Formula & Case & Functional & Remark & Net s spin on the atom (in its PAW sphere) [electrons] & Net p spin on the atom (in its PAW sphere) [electrons] & Net d spin on the atom (in its PAW sphere) [electrons] \\
\hline
glassy InGaZnO4 & In atom (neighbours O at 2.10, 2.15, 2.17, 2.25, 2.27 and 2.54 Å; nearest metal Ga at 3.00 Å; 3.88 Å from the defect) at an O vacancy holding one H (charge 0; as H on metal; the missing O was bonded to 1 In, 1 Ga and 1 Zn; nearest metals Ga at 1.8 Å, Zn at 2.1 Å, In at 2.5 Å, Zn at 2.7 Å and Zn at 3.2 Å) & r2SCAN & a learned potential made the glass; it may ionize in a larger cell; this form is never the stable one in HSE06 & 0.007 & 0.003 & 0.001 \\
amorphous InGaZnO_x (In/Ga/Zn molar ratio 1/3/6) & Ga atom (neighbours O at 1.79, 1.84 and 1.87 Å; nearest metal Ga at 2.62 Å; 2.55 Å from the defect) with the most spin in its sphere at an O vacancy (charge +1; the missing O was bonded to 1 Ga and 3 Zn; nearest metals Zn at 2.1 Å, Zn at 2.2 Å, Zn at 2.5 Å, Ga at 2.5 Å and Ga at 3.1 Å) & HSE06 on r²SCAN geometries & a learned potential made the glass; this form is never the stable one in HSE06 & 0.057 & 0.109 & 0.021 \\
amorphous In-Ga-Zn oxide (In:Ga:Zn = 1:3:2) & Zn atom (neighbours O at 1.96, 1.96, 2.11 and 2.28 Å; nearest metal Zn at 2.74 Å; 1.66 Å from the defect) at an O vacancy (charge +1; the missing O was bonded to 1 In, 1 Ga and 1 Zn; nearest metals Zn at 1.7 Å, Ga at 1.9 Å, In at 2.6 Å, Ga at 3.0 Å and Ga at 3.0 Å) & LAK on r²SCAN geometries & a learned potential made the glass; this form is never the stable one in HSE06 & 0.031 & 0.026 & 0.008 \\
amorphous In-Ga-Zn oxide (In:Ga:Zn = 3:1:2) & In atom (neighbours O at 2.14, 2.16, 2.18, 2.19, 2.27 and 2.28 Å; nearest metal Zn at 3.24 Å; 4.91 Å from the defect) at an O vacancy (charge +1; the missing O was bonded to 3 In; nearest metals In at 2.1 Å, In at 2.3 Å, In at 3.0 Å, Zn at 3.4 Å and Zn at 3.4 Å) & r2SCAN & a learned potential made the glass; it may ionize in a larger cell; this form is never the stable one in HSE06 & 0.003 & 0.001 & 0.001 \\
amorphous InGaZnO_x (In/Ga/Zn molar ratio 1/2/1) & In atom (neighbours O at 2.08, 2.09, 2.15, 2.28 and 2.31 Å; H at 2.03 Å; nearest metal In at 3.05 Å; 2.03 Å from the defect) with the most spin in its sphere at an O vacancy holding two H (charge +1; as H2; the missing O was bonded to 2 In, 1 Ga and 1 Zn; nearest metals Zn at 2.3 Å, In at 2.3 Å, In at 2.5 Å, Ga at 2.5 Å and In at 3.3 Å) & LAK on r²SCAN geometries & a learned potential made the glass; this form is never the stable one in HSE06 & 0.046 & 0.042 & 0.014 \\